{"compound": "NiRu", "space_group": "P4/mmm", "method": "r²SCAN", "phonon-limited resistivity at 300 K [μΩ cm]": 10}